Calculated properties

rock-salt MgSe in Fm-3m / derived from AMSET without the carriers' screening of phonons (r2SCAN's bands fitted to HSE06's, with spin-orbit coupling), and from the phonons' Boltzmann equation (r2SCAN) / dimensionless figure of merit at 600 K, optimized over hole concentration, with the phonon thermal conductivity scaled from 300 K 0.098
MgSnSb2 in I-42d / derived from AMSET without the carriers' screening of phonons (r2SCAN's bands fitted to HSE06's, with spin-orbit coupling), and from the phonons' Boltzmann equation (r2SCAN+rVV10) / dimensionless figure of merit at 600 K, optimized over hole concentration, with the phonon thermal conductivity scaled from 300 K 0.372
Bi3InSe6 in R3m / derived from AMSET without the carriers' screening of phonons (r2SCAN's bands fitted to HSE06's, with spin-orbit coupling), and from the phonons' Boltzmann equation (r2SCAN+rVV10) / dimensionless figure of merit at 600 K, optimized over hole concentration, with the phonon thermal conductivity scaled from 300 K 0.17
MgCu<sub>2</sub>SiTe<sub>4</sub> in I-42m / derived from AMSET without the carriers' screening of phonons (r2SCAN's bands fitted to HSE06's, with spin-orbit coupling), and from the phonons' Boltzmann equation (r2SCAN+rVV10) / dimensionless figure of merit at 600 K, optimized over hole concentration, with the phonon thermal conductivity scaled from 300 K 0.445
HgMg<sub>2</sub>Te<sub>3</sub> in Cc / derived from AMSET without the carriers' screening of phonons (r2SCAN's bands fitted to HSE06's, with spin-orbit coupling), and from the phonons' Boltzmann equation (r2SCAN+rVV10) / dimensionless figure of merit at 600 K, optimized over hole concentration, with the phonon thermal conductivity scaled from 300 K 0.666
kesterite ZnAg<sub>2</sub>GeS<sub>4</sub> in I-4 / derived from AMSET without the carriers' screening of phonons (r2SCAN's bands fitted to HSE06's, with spin-orbit coupling), and from the phonons' Boltzmann equation (r2SCAN) / dimensionless figure of merit at 600 K, optimized over hole concentration, with the phonon thermal conductivity scaled from 300 K 1.048
ZnCuAgSiTe<sub>4</sub> in I-4 / derived from AMSET without the carriers' screening of phonons (r2SCAN's bands fitted to HSE06's, with spin-orbit coupling), and from the phonons' Boltzmann equation (r2SCAN+rVV10) / dimensionless figure of merit at 600 K, optimized over hole concentration, with the phonon thermal conductivity scaled from 300 K 0.66
ZnBaS<sub>2</sub> in Pnma / derived from AMSET without the carriers' screening of phonons (r2SCAN's bands fitted to HSE06's, with spin-orbit coupling), and from the phonons' Boltzmann equation (r2SCAN+rVV10) / dimensionless figure of merit at 600 K, optimized over hole concentration, with the phonon thermal conductivity scaled from 300 K 0.231